Computed values

2H-MoS2 [P63/mmc], interstitial H, 2H polytype, at the measured lattice, charge +1, C3v symmetry
functional: RPBE
bond length r(H–S) in the defect centre: 1.372 angstrom

alpha-quartz silicon dioxide [#154], $\mathrm{S_{O}}$–$\mathrm{H_{i}}$ pair, charge state +1, C1 symmetry
functional: HSE06 at r2SCAN's lattice
bond length r(H–S) in the defect centre: 1.361 angstrom